Task: estimate the PBEsol result for KLuS2 (space group R-3m) (at 2 GPa).
Answer: electron effective mass 0.45 m_e

Q: What does HSEsol give for InGaTe2 (space group I222) (-3% biaxial strain in the (001) plane)?
A: The calculated energy band gap is 0.32 eV.

Q: What does PBE give for SnSi7C8 (space group No. 156)?
A: The ε_s is 11.0.

Task: estimate the revPBE result for TaNbN2 (tantalum niobium nitride) (space group No. 44).
Answer: calculated lowest direct bandgap 0.672 eV